Computed values

GGA-PBEsol run on Lu1 Ni5 (P6/mmm, no. 191), -2.4% isotropic strain within the (11-20) plane finished: theoretical band gap E_g = 0.00 eV
GGA-PBEsol run on Al2 Co1 Ni1 (Pm, no. 6) finished: theoretical band gap E_g = 0.00 eV